ordered GaTe₀.₅Se₀.₅ (space group No. 160) | LDA | hole effective mass (harmonic mean over directions): 0.346 m_e
Cd1 Mg1 O3 Zn1 (space group No. 156) | PBEsol (remark: doubtful) | hole effective mass (harmonic mean over directions): 0.515 m_e
ordered Al₀.₅In₀.₅P₀.₇₅Sb₀.₂₅ (space group No. 25) | PBEsol (remark: doubtful) | hole effective mass (harmonic mean over directions): 0.349 m_e
Mg2SnGeP4 (space group I-4) | r2SCAN | hole effective mass (harmonic mean over directions): 0.336 m_e
In4GaP5 (space group Imm2) | r2SCAN | hole effective mass (harmonic mean over directions): 0.195 m_e
F3 S2 Se1 Y3 (space group No. 155) | PBEsol | hole effective mass (harmonic mean over directions): 0.512 m_e | shear modulus (VRH average): 50.10 GPa | Hill-averaged Young's modulus: 129.9 GPa | highest phonon frequency at q = 0 for the cell used in the calculation: 379.4 cm⁻¹ | mixing enthalpy with respect to P6̄m2 YSeF and P6̄m2 YSF: 6.721 meV/atom | Poisson's ratio (Hill): 0.297
Ca6S5 (space group C2/m) | r2SCAN (remark: doubtful) | hole effective mass (harmonic mean over directions): 2.181 m_e
Hf3 S5 Se1 (space group No. 146) | optB88-vdW | hole effective mass (harmonic mean over directions): 0.694 m_e
Ag2CdZrSe2Te2 (space group Fmm2) | r2SCAN+rVV10 | hole effective mass (harmonic mean over directions): 0.639 m_e
Al1 Bi2 F1 O4 (space group No. 12) | PBEsol | hole effective mass (harmonic mean over directions): 1.008 m_e | shear modulus (VRH average): 27.21 GPa | Hill-averaged Young's modulus: 71.24 GPa | Poisson's ratio (Hill): 0.309 | v_L (polycrystal): 3.604 km s⁻¹
Zn8Se5Te3 (space group P3m1) | AK13 | hole effective mass (harmonic mean over directions): 0.441 m_e
CaHg3F8 (space group Pm-3m) | mBJ (remark: doubtful) | hole effective mass (harmonic mean over directions): 3.247 m_e
Li2AuCl (space group Fm-3m) | r2SCAN | hole effective mass (harmonic mean over directions): 0.292 m_e
Ag2InGaF6 (space group C2/m) | LDA | hole effective mass (harmonic mean over directions): 0.931 m_e
Hf2PtS3Se3 (space group P3m1) | vdW-DF-C09 | hole effective mass (harmonic mean over directions): 0.269 m_e
Cu2CrScO4 (space group C2/m) | PBEsol (remark: doubtful) | hole effective mass (harmonic mean over directions): 5.809 m_e
Cd3 Pb1 S1 Te3 (space group No. 156) | r2SCAN+SOC | hole effective mass (harmonic mean over directions): 0.330 m_e
Ca1 I1 N1 Sr1 (space group No. 166) | AM05 (remark: doubtful) | hole effective mass (harmonic mean over directions): 3.300 m_e
ordered Rb₀.₅K₀.₅ZnAs (space group No. 164) | TASK | hole effective mass (harmonic mean over directions): 0.185 m_e
HgZn4S4Se (space group Imm2) | optPBE-vdW | hole effective mass (harmonic mean over directions): 0.289 m_e
Al1 Hf2 Ni2 Sb1 (space group No. 122) | PBEsol (remark: doubtful) | hole effective mass (harmonic mean over directions): 0.657 m_e
Hf3 S2 Se3 Te1 (space group No. 1) | rVV10 | hole effective mass (harmonic mean over directions): 0.311 m_e | shear modulus (VRH average): 21.41 GPa | Hill-averaged Young's modulus: 52.85 GPa | highest phonon frequency at q = 0 for the cell used in the calculation: 289.8 cm⁻¹ | mixing enthalpy with respect to R3 Hf₃Se₅Te and R3 Hf₃S₅Te: 0.216 meV/atom | Poisson's ratio (Hill): 0.234
Ga1 N4 Sc2 Y1 (space group No. 12) | r2SCAN+SOC | hole effective mass (harmonic mean over directions): 0.466 m_e
NaLiCu2S2 (space group Imm2) | LDA | hole effective mass (harmonic mean over directions): 0.204 m_e
Cd2HgZnSe2S2 (space group Pmm2) | optB88-vdW | hole effective mass (harmonic mean over directions): 0.119 m_e
Al2 Cd2 O5 (space group No. 46) | r2SCAN+D3(BJ) (remark: doubtful) | hole effective mass (harmonic mean over directions): 2.141 m_e
Cl1 F1 I1 Lu1 (space group No. 160) | r2SCAN+D3(BJ) (remark: doubtful) | hole effective mass (harmonic mean over directions): 0.614 m_e
ordered Ba₀.₅Ca₀.₅TiO₃ (space group No. 146) | r2SCAN | hole effective mass (harmonic mean over directions): 2.195 m_e | highest phonon frequency at q = 0 for the cell used in the calculation: 726.2 cm⁻¹ | mixing enthalpy with respect to R3̄ CaTiO₃ and R3̄ BaTiO₃: 8.352 meV/atom
Al3 As1 P2 (space group No. 8) | optPBE-vdW | hole effective mass (harmonic mean over directions): 0.352 m_e
potassium trithioantimonate(III) (space group No. 160) | PBEsol (remark: doubtful) | hole effective mass (harmonic mean over directions): 1.359 m_e
lanthanum fluoroselenide (space group No. 166) | PBEsol | hole effective mass (harmonic mean over directions): 0.711 m_e | shear modulus (VRH average): 18.33 GPa | Hill-averaged Young's modulus: 49.88 GPa | c11: 99.40 GPa | c12: 40.74 GPa
As3 Bi1 S6 (space group No. 26) | r2SCAN+D3(BJ) | hole effective mass (harmonic mean over directions): 0.974 m_e | highest phonon frequency at q = 0 for the cell used in the calculation: 384.8 cm⁻¹